Simulation summary

When a C atom (in C3H7O; bonded to 3 H and C; one of 2 alike) of reacted iPrOH (split into C3H7O (on Hf) and H (on O)) on pristine monoclinic HfO<sub>2</sub>(001) (θ = 0.95 nm⁻²) is calculated with r2SCAN on r2SCAN+rVV10 geometries (remark: the surface is metastable, as it has a lower form; other products may be lower), the Bader charge of C (ground state) is 0.01 e, the Bader charge of C (with the core hole, counting its charge) is -1.15 e and the adsorbate's gain of Bader electrons with the core hole (which overstates the charge transfer) is 0.12.